Within HISS, C on Si's site near the interface of SiO2 on the polar faces of 4H-SiC (model 3) (1.6 Å into the 4H-SiC from interface 2, the C face, (000-1), of 4H-SiC against SiO2, at a site bonded to 4 C) (remark: one site in one model; shallow levels aren't counted) is found to have an equilibrium defect charge at EF − EV = 0, referenced to the 4H-SiC valence band of 2 e and a most stable charge state when EF lies at the CBM of 4H-SiC of 0.00 e.
V_Si decorated with H near the a-SiO₂/a-InGaZnO₄ interface (distance from interface 1 into the amorphous SiO₂: 1.8 Å) was studied in r²SCAN (remark: one site in one model; one charge is only metastable; includes a wider rearrangement of the stack; a broken-symmetry spin state; the same calculation in HSE06 missed its lab check), where its Et − Ev (+2/+1), a-InGaZnO₄ equals -0.81 eV.
Within r²SCAN, Ti at an interstitial site (Tiᵢ) in zinc blende ZnS is found to have a Q_Bader(Ti), q = +4 of 1.77 e, a Q_Bader(Ti), q = +3 of 1.60 e, a Q_Bader(Ti), q = +2 of 1.40 e and a Q_Bader(Ti), q = +1 of 1.13 e.
the attack of F⁻(aq) that cleaves the Zr–O linkage in ZrF₃–OSi(OH)₃ (a molecular model of zirconium silicate) (pathway with the entering group first bound to the metal, at 1 M etchant with 3 more explicit waters) was studied in ωB97M-V/SMD//B3LYP-D4 (remark: this method missed its lab check; no saddle was found, so a constrained structure stands in for it; includes the metal's uptake of water; the metal may hold too few waters; forms with a further bridge, which can be much lower, were left out), where its Gibbs free energy of TS3 (Zr-O bond cleavage) relative to the separated reactants at 25 °C equals -56.5 kJ mol⁻¹.
Within r²SCAN, Sb_Al substitutional defect at a 90° Shockley partial with Al core in AlSb (F4̄3m) (Burgers vector 1/6⟨112⟩, line along ⟨110⟩, glide plane (111), core structure: glide set, with the double-period reconstruction, one defect per 17.5 Å of line) (remark: this method missed its lab check in Si; includes the potential of a charged line, which depends on the cell) is found to have a binding energy to the dislocation (positive = attractive) at a Fermi level 0.31 eV above the VBM of 1.70 eV and a binding energy to the dislocation (positive = attractive) at a Fermi level 0.85 eV above the VBM of 1.23 eV.
Within r2SCAN+rVV10, Ni(111) with adsorbed WCl₅ and no other surface species or termination layer (molecularly adsorbed at 1.20 per nm²) is found to have a surface preparation energy (distortion to the adsorption geometry) of 0.26 eV, an E_def(adsorbate) of 2.44 eV, an adsorbate-surface interaction energy E_int at the adsorbed geometry of -6.79 eV, a nonlocal dispersion contribution to the adsorption energy of -0.92 eV, a ZPE change on adsorption of 0.01 eV and a maximum adsorbate vibrational wavenumber (harmonic approximation) of 343 1/cm.
the surface reaction Al(C₂H₅)₃* + ZrCl₄* → Al(C₂H₅)₃Cl* + ZrCl₃* on Al-terminated D0_23-ZrAl₃(110) was studied in harmonic transition-state theory on r2SCAN+rVV10//rev-vdW-DF2 (remark: the same calculation in rev-vdW-DF2 missed its lab check on barriers; further bonds break past the saddle), where its log10(kf/s⁻¹) at 200 °C, per site at unit coverages equals -4.3, its log10(kf/s⁻¹) at 300 °C, per site at unit coverages equals -1.2, its log10(kf/s⁻¹) at 400 °C, per site at unit coverages equals 0.9 and its common logarithm of the rate constant of the back reaction in s⁻¹ per site, at 300 °C and unit coverages equals 7.0.
Within LDA on r2SCAN+rVV10 geometries, a shorted capacitor of polar (Pca21) Hf0.5Zr0.5O2 (111) between Ru(0001) electrodes (6 cation planes thick, ordered alloy, hcp Ru strained to fit the film, abrupt single-domain model, polarization counted from cubic fluorite, with Pt in place of the metal of the electrode's first plane at its top interface, polarized away from the top interface) (remark: not checked against measurements) is found to have an electric field in the film perpendicular to the interfaces (positive in the polarisation direction) of -1.8 MV/cm.
An O atom (bonded to 1 In and 2 Ga; 3.04 Å from the defect) at an O vacancy (charge 0; the missing O was bonded to 2 In and 2 Ga; nearest metals In at 1.8 Å, Ga at 2.1 Å, Ga at 2.1 Å, In at 2.6 Å and Ga at 3.3 Å) in amorphous In-Ga oxide (In:Ga = 1:2) was studied in r²SCAN (remark: not checked against measurements; a learned potential made the glass; with the core hole its sign may differ), where its initial-state oxygen 1s core-electron binding energy minus its mean value in the film without defects equals 0.15 eV and its change in the atom's initial-state O 1s binding energy on introducing the defect equals -0.09 eV.
Within HSE06-D3(BJ)//r2SCAN+rVV10, the reaction H2S(g) → SH* + H* (dissociative adsorption; SH goes to the Ga atom and H to the P atom) at the two atoms of one dimer (bare Ga and bare P) on clean GaP(001)-2×4 mixed-dimer model (slab area 2.36 nm² per cell) (remark: its k-points omit Γ, so the gap may be too wide) is found to have a calculated thin-slab Eg including surface states prior to reaction of 1.94 eV, a pre-reaction HOMO level of the slab relative to E_vac of -5.05 eV, a lowest unoccupied orbital energy of the unreacted slab on the vacuum scale of -3.12 eV, a calculated band gap Eg of the thin slab with surface states at the transition-state geometry of 1.95 eV and a calculated band gap Eg of the thin slab with its surface states in the product-adsorbed configuration of 1.92 eV.
Within r2SCAN+rVV10, one Ne atom in Ta₂O₅ (amorphous) (at one cell's bottleneck, in a ring of 5 Ta and 5 O atoms, centred 1.79 Å from the nearest atom of the undisturbed glass, closest contact Ne to O 2.19 Å) (remark: not checked against measurements; a learned potential made the glass) is found to have a bottleneck energy of the easiest permeation path through the glass, relative to the permeant in vacuum of 1.95 eV, a diffusion barrier (highest point on the lowest-barrier path through the glass, relative to the lowest-energy site) of 1.94 eV and a zero-point vibrational energy correction to the permeation barrier height of 0.04 eV.
Mg on Al's site next to Zn on Al's site in α-Al2O3 (R-3c) (charge 0, spin 1, about C1 symmetry, nucleus: Zn with 6 O at 1.92 to 2.24 Å, part of the defect, 2.24 Å from the atom with the most spin) was studied in PBEsol on HSE06 geometries (remark: the isotropic part lacks core polarization), where its ⁶⁷Zn Fermi contact parameter a equals -25.1 MHz and its Zn-67 anisotropic HFCC A_dip (A∥ = A_iso + 2A_dip) equals -3.09 MHz.
Within HSE, interstitial O near the interface of amorphous Al2O3 on amorphous InGa3Zn2O8 (4.4 Å into the amorphous InGa3Zn2O8 from interface 1, bonded to 1 In + 2 O at charge +2, bonded to 1 Ga + 1 In + 1 Zn at charge -2) (remark: one site in one model; the defect moves or rebonds away from this site; its depth differs with its charge) is found to have an integrated spin density in charge state -2 of 0.00 μ_B, an O–Ga bond length, the shortest bond of the O atom, in charge state -2 of 1.853 Å and an intrinsic atomic orbital (IAO) partial charge of O in charge state -2 of -0.96 e.
Within r²SCAN, an O atom (bonded to 2 In and 1 Ga; 3.29 Å from the defect) at an O vacancy holding one H (charge -1; as H on metal; the missing O was bonded to 2 In and 1 Ga; nearest metals In at 1.6 Å, Ga at 1.8 Å, In at 2.2 Å, In at 3.5 Å and In at 3.5 Å) in amorphous ternary oxide containing indium and gallium in a mole ratio of 2 to 1 (remark: not checked against measurements; a learned potential made the glass; it may ionize in a larger cell; metals trap two of the electrons, and in HSE06 such forms are almost never as stable as charge +1; without the cell's charged background, about 0.2 eV higher per unit of positive charge; with the core hole its sign may differ) is found to have an initial-state oxygen 1s core-electron binding energy minus its mean value in the film without defects of -0.29 eV and a change in the atom's initial-state O 1s binding energy on introducing the defect of -0.03 eV.
SiHI₃* → SiHI₂* + I* on the Sc/Si-terminated ScSi(010) surface (lattice constants c < a < b) was studied in harmonic transition-state theory on optB88-vdW//rev-vdW-DF2 (remark: the same calculation in rev-vdW-DF2 missed its lab check on barriers; it probably has a faster way to split; no saddle, as the path falls straight to the products; a reactant or product has no intact minimum), where its common logarithm of the rate constant of the back reaction in s⁻¹ per site, at 300 °C and unit coverages equals 9.1.
Within PBEsol ΔSCF on r2SCAN+rVV10 geometries, a Cl atom (bonded to 3 Mo of the surface) of the adsorbed product of the step TaCl5 → TaCl4* + Cl* on clean (110) surface of molybdenum (at a coverage of 0.89/nm²) (remark: not checked against measurements; the product may have lower forms) is found to have a ΔEB(Cl 2p3/2) + Φ(adsorbate-free surface), relative to the average over 5 Cl bonded to Ta in gaseous TaCl₅ of -1.85 eV.